First-principles data

Formula  Space group  Case  Method  Strain perpendicular to the (0001) plane [%]
InAl4N2P3  #160  -1% isotropic strain within the (0001) plane  DFT-HSE06  0.419